1. VTi5C6 [C2/m], +0.75% biaxial strain parallel to (100): MACE-MPA-0 (machine-learned potential) energy relative to the unstrained cell 1.987 meV/atom, mean in-plane stress, positive in tension 4.230 GPa